DFT results

TiN (100), bare, reaction Ru(tmm)(CO)3 → Ru(tmm)(CO)2* + CO* (Ru(tmm)(CO)3 = tricarbonyl(trimethylenemethane)ruthenium) at a full inhibitor layer of 1,3-dimethylimidazol-2-ylidene (bound by IMe → C5H7N2* + ½ H2; 3.4 per nm²), less one molecule per cell,, A = 1.78 nm², P = 10 Pa / transition-state theory on optB88-vdW//r2SCAN+rVV10 (remark: not checked against measurements; a higher saddle may lie on the way; an unconfirmed saddle; its electronic state is in doubt; the product can fall back, so it assumes a further step that takes 1 s; with estimated vibrations) / log₁₀ of the net reaction rate per surface site (s⁻¹) at 150 °C, side reactions ignored -10.0 / log₁₀ of the net reaction rate per surface site (s⁻¹) at 250 °C, side reactions ignored -10.6 / log₁₀ of the net reaction rate per surface site (s⁻¹) at 350 °C, side reactions ignored -11.1
a-SiO2 (4.1 OH/nm²), reaction Co(CO)3(NO) → Co(CO)2(NO)* + CO at a full inhibitor layer of (dimethylamino)trimethylsilane (bound by SiMe3(NMe2) + H* → SiC3H9* + C2H7N; 2.8 per nm²), less one molecule per cell,, A = 1.45 nm², P = 10 Pa / transition-state theory on HSE06-D3(BJ)//r2SCAN+rVV10 (remark: not checked against measurements; from a constrained structure, not a true saddle; its electronic state is in doubt; one patch of a glass that a learned potential made; the slab has a lower form; with estimated vibrations) / log₁₀ of the net reaction rate per surface site (s⁻¹) at 150 °C, side reactions ignored -9.3 / log₁₀ of the net reaction rate per surface site (s⁻¹) at 250 °C, side reactions ignored -7.4 / log₁₀ of the net reaction rate per surface site (s⁻¹) at 350 °C, side reactions ignored -6.1
aminated monoclinic HfO2(001) with 3.8 × 10¹⁴ cm⁻² bridging NH2 and 3.8 × 10¹⁴ cm⁻² bridging OH, reaction Ru(EtCp)2 → Ru(EtCp)* + EtCp* (Ru(EtCp)2 = bis(ethylcyclopentadienyl)ruthenium), A = 1.06 nm², P = 10 Pa / transition-state theory on rev-vdW-DF2//r2SCAN+rVV10 (remark: this method missed its lab check on sticking probabilities; a lower path may exist; crowded by its periodic images; the product can fall back, so it assumes a further step that takes 1 s; the slab has a lower form; with estimated vibrations) / log₁₀ of the net reaction rate per surface site (s⁻¹) at 150 °C, side reactions ignored -39.4 / log₁₀ of the net reaction rate per surface site (s⁻¹) at 250 °C, side reactions ignored -34.5 / log₁₀ of the net reaction rate per surface site (s⁻¹) at 350 °C, side reactions ignored -31.2 / log₁₀ of the net reaction rate per surface site (s⁻¹) at 450 °C, side reactions ignored -28.8
O-precovered W(110) (θ = 0.5 ML, threefold hollows, 2×1 structure), reaction Ru(tmm)(CO)3 → C7H5O3Ru* + H* (by C-H scission, on the surface's metal atoms; Ru(tmm)(CO)3 = tricarbonyl(trimethylenemethane)ruthenium), A = 1.13 nm², P = 10 Pa / transition-state theory on r2SCAN+rVV10 (remark: this method missed its lab check on sticking probabilities; a bond of the adsorbed molecule is much longer than in the gas; a lower, reacted state exists; a structure isn't fully relaxed; assumes that the H is carried off; the saddle may be that of another motion) / log₁₀ of the net reaction rate per surface site (s⁻¹) at 150 °C, side reactions ignored -1.3 / log₁₀ of the net reaction rate per surface site (s⁻¹) at 250 °C, side reactions ignored -1.2 / log₁₀ of the net reaction rate per surface site (s⁻¹) at 350 °C, side reactions ignored -1.2 / log₁₀ of the net reaction rate per surface site (s⁻¹) at 450 °C, side reactions ignored -1.1
amorphous Al2O3 with 7.2 OH per nm², carrying the product of O-H* + MoO2Br2 → O-MoO2Br* + HBr, reaction MoO2Br* + H2 → MoHO2* + HBr, 1.11 nm² cell, gas at 10 Pa / transition-state theory on rev-vdW-DF2//r2SCAN+rVV10 (remark: not checked against measurements; one patch of a glass that a learned potential made; the slab has a lower form) / log₁₀ of the net reaction rate per surface site (s⁻¹) at 150 °C, side reactions ignored -16.0 / log₁₀ of the net reaction rate per surface site (s⁻¹) at 250 °C, side reactions ignored -12.5 / log₁₀ of the net reaction rate per surface site (s⁻¹) at 350 °C, side reactions ignored -10.1 / log₁₀ of the net reaction rate per surface site (s⁻¹) at 450 °C, side reactions ignored -8.3
clean (0001) facet of Co, reaction [C2H5O]* + HfCl4 → Cl* + [C2H5O]HfCl3 at a full inhibitor layer of ethanol (bound by EtOH → C2H5O* + ½ H2; 5.4 per nm²), A = 1.47 nm², P = 10 Pa / transition-state theory on optB88-vdW//r2SCAN+rVV10 (remark: not checked against measurements; a lower path may exist; from a constrained structure, not a true saddle; the top may be a constrained point on the way into the layer; with estimated vibrations) / log₁₀ of the net reaction rate per surface site (s⁻¹) at 150 °C, side reactions ignored -5.6 / log₁₀ of the net reaction rate per surface site (s⁻¹) at 250 °C, side reactions ignored -4.7 / log₁₀ of the net reaction rate per surface site (s⁻¹) at 350 °C, side reactions ignored -4.0
clean (111) facet of Cu, reaction [C6H6O3P]* + HfCl4 → Cl* + [C6H6O3P]HfCl3* at a full inhibitor layer of phenylphosphonic acid (bound by PhPO3H2 → PC6H6O3* + ½ H2; 4.7 per nm²), A = 1.48 nm², P = 10 Pa / transition-state theory on optB88-vdW//r2SCAN+rVV10 (remark: not checked against measurements; a higher saddle may lie on the way; from a constrained structure, not a true saddle; includes a rearrangement of the surface; the product can fall back, so it assumes a further step that takes 1 s; with estimated vibrations) / log₁₀ of the net reaction rate per surface site (s⁻¹) at 150 °C, side reactions ignored -17.7 / log₁₀ of the net reaction rate per surface site (s⁻¹) at 250 °C, side reactions ignored -16.8 / log₁₀ of the net reaction rate per surface site (s⁻¹) at 350 °C, side reactions ignored -16.2
clean (0001) facet of Ru, reaction Ru(acac)3 → Ru(acac)2* + acac* (Ru(acac)3 = tris(acetylacetonato)ruthenium) at a full inhibitor layer of bis(dimethylamino)dimethylsilane (bound by SiMe2(NMe2)2 → SiC6H17N2* + ½ H2; 1.9 per nm²), A = 1.57 nm², P = 10 Pa / transition-state theory on r2SCAN+rVV10 (remark: not checked against measurements; a structure isn't fully relaxed; a surface atom is drawn up, over an unknown barrier; from a constrained structure, not a true saddle; the final products' energy is unknown; with estimated vibrations) / log₁₀ of the net reaction rate per surface site (s⁻¹) at 150 °C, side reactions ignored -60.0 / log₁₀ of the net reaction rate per surface site (s⁻¹) at 250 °C, side reactions ignored -49.9 / log₁₀ of the net reaction rate per surface site (s⁻¹) at 350 °C, side reactions ignored -43.1
clean (110) facet of Mo, reaction [C5H14NSi]* + Si(OH)(OtBu)3 → OH* + [C5H14NSi]Si(OtBu)3* (Si(OH)(OtBu)3 = tris(tert-butoxy)(hydroxy)silane) at a full inhibitor layer of (dimethylamino)trimethylsilane (bound by SiMe3(NMe2) → SiC5H14N* + ½ H2; 2.0 per nm²), A = 1.54 nm², P = 10 Pa / transition-state theory on rev-vdW-DF2//r2SCAN+rVV10 (remark: not checked against measurements; from a constrained structure, not a true saddle; the final products' energy is unknown; with estimated vibrations) / log₁₀ of the net reaction rate per surface site (s⁻¹) at 150 °C, side reactions ignored -41.5 / log₁₀ of the net reaction rate per surface site (s⁻¹) at 250 °C, side reactions ignored -34.2 / log₁₀ of the net reaction rate per surface site (s⁻¹) at 350 °C, side reactions ignored -29.3
clean (111) facet of Rh, reaction C4H9S* → C4H8 + SH* at a full inhibitor layer of butanethiol (bound by BuSH → C4H9S* + ½ H2; 7.0 per nm²), lateral cell area: 0.99 nm² / transition-state theory on rev-vdW-DF2//r2SCAN+rVV10 (remark: r2SCAN+rVV10 missed its lab check on layers' densities and losses; a higher saddle may lie on the way; a lower path may exist; its electronic state is in doubt; r2SCAN+rVV10's magnetism here may be an artefact; the loss may only thin the layer; with estimated vibrations) / log₁₀ of the net reaction rate per surface site (s⁻¹) at 150 °C, side reactions ignored -13.5 / log₁₀ of the net reaction rate per surface site (s⁻¹) at 250 °C, side reactions ignored -8.5 / log₁₀ of the net reaction rate per surface site (s⁻¹) at 350 °C, side reactions ignored -5.1 / log₁₀ of the net reaction rate per surface site (s⁻¹) at 450 °C, side reactions ignored -2.6
4H-SiC(0001), with one OH on each top Si atom, reaction O-H* + Hf(MeCp)2Me(OMe) → O-Hf(MeCp)2Me* + MeOH (Hf(MeCp)2Me(OMe) = methoxo(methyl)bis(methylcyclopentadienyl)hafnium), 0.98 nm² cell, gas at 10 Pa / transition-state theory on rev-vdW-DF2//r2SCAN+rVV10 (remark: this method missed its lab check on sticking probabilities; on the hexagonally stacked one of this polytype's two terraces; with estimated vibrations) / log₁₀ of the net reaction rate per surface site (s⁻¹) at 150 °C, side reactions ignored -17.2 / log₁₀ of the net reaction rate per surface site (s⁻¹) at 250 °C, side reactions ignored -14.8 / log₁₀ of the net reaction rate per surface site (s⁻¹) at 350 °C, side reactions ignored -13.1 / log₁₀ of the net reaction rate per surface site (s⁻¹) at 450 °C, side reactions ignored -11.9
amorphous Si3N4 with 4.3 NH2 and 4.3 NH per nm², reaction N-H* + Mn(iPr-amd)2 → N-Mn(iPr-amd)* + HiPr-amd (Mn(iPr-amd)2 = bis(N,N'-diisopropylacetamidinato)manganese), 2.33 nm² cell, gas at 10 Pa / transition-state theory on optB88-vdW//r2SCAN+rVV10 (remark: r2SCAN+rVV10 missed its lab check on sticking probabilities; a higher saddle may lie on the way; its edge-sharing tetrahedra may be unusually reactive; one patch of a glass that a learned potential made; the adsorbed molecule has a nearly broken bond; the slab has a lower form) / log₁₀ of the net reaction rate per surface site (s⁻¹) at 150 °C, side reactions ignored 3.1 / log₁₀ of the net reaction rate per surface site (s⁻¹) at 250 °C, side reactions ignored 2.9 / log₁₀ of the net reaction rate per surface site (s⁻¹) at 350 °C, side reactions ignored 2.8 / log₁₀ of the net reaction rate per surface site (s⁻¹) at 450 °C, side reactions ignored 2.8